With RPBE on rescaled r2SCAN geometries, we obtain for the Si-O pair (Si on Al's site and O off-centre on a vacant Ni site) in NiAl (Pm-3m) (CsCl type structure, 108-site supercell) (remark: not checked against measurements; may include binding to the vacancy beside O; only an order of magnitude, with no vibrational entropy) a common logarithm of the equilibrium pair formation constant at 100 °C (pairs over the product of unbound solutes, each normalised per host atom, at infinite dilution) of 1.9 and a common logarithm of the equilibrium pair formation constant at 400 °C (pairs over the product of unbound solutes, each normalised per host atom, at infinite dilution) of 1.7. Calculations on the Ti-Ti pair (Ti on Co's site) in Co (Fm-3m) (108-site supercell) with PBEsol on rescaled r2SCAN geometries (remark: not checked against measurements; only an order of magnitude, with no vibrational entropy) yield a common logarithm of the equilibrium pair formation constant at 100 °C (pairs over the product of unbound solutes, each normalised per host atom, at infinite dilution) of 1.3 and a common logarithm of the equilibrium pair formation constant at 400 °C (pairs over the product of unbound solutes, each normalised per host atom, at infinite dilution) of 1.1. With RPBE on rescaled r2SCAN geometries, we obtain for a pair of substitutional Zr and Cl atoms on the Cu sublattice of copper (Fm-3m) (108-atom host supercell) (remark: not checked against measurements; only an order of magnitude, with no vibrational entropy) a common logarithm of the equilibrium pair formation constant at 100 °C (pairs over the product of unbound solutes, each normalised per host atom, at infinite dilution) of 5.2 and a common logarithm of the equilibrium pair formation constant at 400 °C (pairs over the product of unbound solutes, each normalised per host atom, at infinite dilution) of 3.4. Calculations on interstitial H paired with F sitting off-centre in the Mo vacancy in molybdenum (Im-3m) (108-atom host supercell) with PBEsol on rescaled r2SCAN geometries (remark: not checked against measurements; may include binding to the vacancy beside F; the interaction reaches far, so further shells and periodic images may matter; only an order of magnitude, with no vibrational entropy) yield a common logarithm of the equilibrium pair formation constant at 100 °C (pairs over the product of unbound solutes, each normalised per host atom, at infinite dilution) of 13.3 and a common logarithm of the equilibrium pair formation constant at 400 °C (pairs over the product of unbound solutes, each normalised per host atom, at infinite dilution) of 7.4. Calculations on the Mo-F complex (substitutional Mo and off-center substitutional F on two Ru sites) in ruthenium metal (P6_3/mmc) (96-atom host supercell) with PBEsol on rescaled r2SCAN geometries (remark: not checked against measurements; may include binding to the vacancy beside F; the interaction reaches far, so further shells and periodic images may matter; only an order of magnitude, with no vibrational entropy) yield a common logarithm of the equilibrium pair formation constant at 100 °C (pairs over the product of unbound solutes, each normalised per host atom, at infinite dilution) of 6.5 and a common logarithm of the equilibrium pair formation constant at 400 °C (pairs over the product of unbound solutes, each normalised per host atom, at infinite dilution) of 3.8.